Simulation summary

Br2 Cl4 Hf1 Rb2 [I4/m, no. 87] was studied in optB88-vdW, where its E_f equals -2.20 eV/atom.